| compound | space group | case | method | surface energy [J/m²] |
|---|---|---|---|---|
| Y2Ge5 | Pmmn | (110) surface | r2SCAN | 0.9 |
| NiRh2Se4(30-1) surface | C2/m | - | r2SCAN+rVV10 | 0.8 |
| SrMg3GeN4(010) surface | Cm | - | r2SCAN | 1.6 |
| CeTe2I2(111) surface | C2/m | - | r2SCAN+rVV10 | 0.2 |
| Ba4UN4 | C2 | (111) surface | r2SCAN | 0.3 |
| Mg2NiTa2O8(31-1) surface | C2/c | - | r2SCAN+U | 1.3 |
| Nb5InC2(012) surface | Immm | - | r2SCAN | 2.2 |
| ordered Cd0.75Zn0.25O(230) surface | Pmn2_1 | - | r2SCAN | 1.0 |
| Nb2PdS6 | C2/m | (20-1) surface | r2SCAN+rVV10 | 0.2 |
| CaMg2H6 | P4/mmm | (101) surface | r2SCAN+rVV10 | 0.6 |
| YAgS2 | R3m | (0001) surface | r2SCAN+rVV10 | 0.7 |
| Cu3As(111) surface | Pm-3m | - | r2SCAN | 0.9 |